DFT results

- Zn5STe4 (R3m, rhombohedral): HSE06 calculated E_g (direct) 1.463 eV, hole effective mass m_h* harmonically averaged over directions 0.268 m_0
- HfAsN (P4/nmm, tetragonal): TPSS near-Fermi-level density of states (DOS, window half-width ≈ 0.2 eV) 0.119 states/eV per atom